Calculated properties

At the PBEsol level, Mg3PtGa3Ge2 in P-62m shows an E_f of -0.39 eV/atom.